ZrO<sub>2</sub>:(Ba,Ta) in the polar Pca2₁ phase, on 6.25% and 12.5% of cation sites respectively, stress-free, one SQS (Zr<sub>26</sub>Ta<sub>4</sub>Ba<sub>2</sub>O<sub>64</sub>), homogeneous switching, polar layers become spacers and spacers become polar by r2SCAN+rVV10 => volume per cation site (at the transition state) 34.86 Å³, computed band gap (at the transition state) 3.76 eV
Mg-Zr co-doped wurtzite AlN with 8.33% Mg and 8.33% Zr on the cation sites, (0001)-oriented film at +3% epitaxial strain, biaxial, one Al<sub>40</sub>Mg<sub>4</sub>Zr<sub>4</sub>N<sub>48</sub> special quasirandom structure, uniform switching through the hexagonal layered (h-BN-type) phase by r2SCAN+rVV10 => volume per cation site (at the transition state) 20.09 Å³, c/a ratio (at the transition state) 1.327, computed band gap (at the transition state) 2.06 eV
rock salt Zn0.67Mg0.33O with Zr on 4.17% of the cation sites and compensating vacancies on 4.17% of the cation sites, stress-free, one quasi-random Zn28Mg16Zr2O48 cell by r2SCAN+rVV10 => volume per cation site 19.26 Å³
Hf<sub>0.5</sub>Zr<sub>0.5</sub>O<sub>2</sub>:(Y,P) in the polar Pca2₁ phase, on 3.12% and 3.12% of cation sites respectively, cell relaxed to zero stress, single Hf<sub>15</sub>Zr<sub>15</sub>YPO<sub>64</sub> SQS, all units switched together through Pbcm, oxygen penetrating the cation planes by r2SCAN+rVV10 => volume per cation site (at the transition state) 32.97 Å³, computed band gap (at the transition state) 4.09 eV
polar orthorhombic (Pca21) ZrO2 with Sc on 6.25% of the cation sites and Cl on 3.12% of the anion sites, stress-free, one quasi-random Zr30Sc2O62Cl2 cell, uniform polarization reversal with oxygen crossing the cation planes, through Pbcm by r2SCAN+rVV10 => volume per cation site (at the transition state) 33.71 Å³, computed band gap (at the transition state) 4.32 eV
cation–anion codoped Pca2₁ ZrO<sub>2</sub> (Sc on 6.25% of cation sites, H on 3.12% of anion sites), fully relaxed, one Zr<sub>30</sub>Sc<sub>2</sub>O<sub>62</sub>H<sub>2</sub> SQS, lowest unconstrained polarization switching pathway found for 32 f.u. by r2SCAN+rVV10 => volume per cation site (at the transition state) 33.81 Å³, computed band gap (at the transition state) 4.47 eV
polar orthorhombic (Pca21) ZrO2 with Sc on 6.25% of the cation sites and W on 3.12% of the cation sites, stress-free, one quasi-random Zr29Sc2WO64 cell, uniform polarization reversal through the tetragonal structure by r2SCAN+rVV10 => volume per cation site (at the transition state) 33.91 Å³, computed band gap (at the transition state) 3.23 eV
Zn-Hf co-doped wurtzite GaN with 16.7% Zn and 16.7% Hf on the cation sites, (0001) film, +2% biaxial strain, one Ga<sub>32</sub>Zn<sub>8</sub>Hf<sub>8</sub>N<sub>48</sub> SQS, lowest-barrier unconstrained switching path found, 48 f.u. by r2SCAN+rVV10 => volume per cation site (at the transition state) 24.80 Å³, c/a ratio (at the transition state) 1.560, computed band gap (at the transition state) 1.61 eV
zinc blende ZnO doped with Hf on 2.08% of cation sites, charge-compensated by cation vacancies on 2.08% of cation sites, zero stress, one Zn<sub>46</sub>HfO<sub>48</sub> special quasirandom structure (SQS) by r2SCAN+rVV10 => volume per cation site 23.53 Å³
non-polar orthorhombic (Pbcn) HfO2 with Sn on 6.25% of the cation sites, clamped to the polar phase's (111) plane at +2% biaxial strain, in its own lowest orientation, one quasi-random Hf30Sn2O64 cell by r2SCAN+rVV10 => volume per cation site 35.72 Å³, mean in-plane stress (positive if tensile) 0.5 GPa
silicon-doped o-Hf<sub>0.75</sub>Zr<sub>0.25</sub>O<sub>2</sub> (Pbcn), dopant content 3.12% of cation sites, zero stress, one Hf<sub>23</sub>Zr<sub>8</sub>SiO<sub>64</sub> special quasirandom structure (SQS) by r2SCAN+rVV10 => volume per cation site 35.96 Å³
HfO<sub>2</sub> in the orthorhombic Pbcn structure with 6.25% Pr on the cation sublattice and 1.56% charge-compensating vacancies on the O sublattice, zero stress, one Hf<sub>30</sub>Pr<sub>2</sub>O<sub>63</sub> special quasirandom structure (SQS) by r2SCAN+rVV10 => volume per cation site 36.53 Å³
polar orthorhombic (Pca21) Hf0.5Zr0.5O2 with Zn on 3.12% of the cation sites and compensating vacancies on 1.56% of the O sites, clamped to the polar phase's (111) plane at -2% biaxial strain, in its own lowest orientation, one quasi-random Zr16Hf15ZnO63 cell by r2SCAN+rVV10 => volume per cation site 32.81 Å³, mean in-plane stress (positive if tensile) -7.7 GPa
polar orthorhombic (Pca21) Hf<sub>0.25</sub>Zr<sub>0.75</sub>O<sub>2</sub> with Ca on 6.25% of the cation sites and compensating vacancies on 3.12% of the O sites, cell relaxed to zero stress, single Zr<sub>23</sub>Hf<sub>7</sub>Ca<sub>2</sub>O<sub>62</sub> SQS, all units switched together through Pbcm, oxygen penetrating the cation planes by r2SCAN+rVV10 => volume per cation site (at the transition state) 33.43 Å³, computed band gap (at the transition state) 3.75 eV
polar orthorhombic (Pca21) ZrO2 with La on 9.38% of the cation sites and V on 9.38% of the cation sites, stress-free, one quasi-random Zr26La3V3O64 cell, uniform polarization reversal with oxygen crossing the cation planes, through Pbcm by r2SCAN+rVV10 (remark: the polar phase is strongly distorted) => volume per cation site (at the transition state) 33.85 Å³, computed band gap (at the transition state) 2.09 eV
h-BN-like bulk ZnO (layers kept flat) with 4.17% of the cations replaced by Na and 2.08% of the O atoms removed for charge compensation, zero stress, one Zn<sub>46</sub>Na<sub>2</sub>O<sub>47</sub> special quasirandom structure (SQS) by r2SCAN+rVV10 => volume per cation site 22.58 Å³, c/a ratio 1.290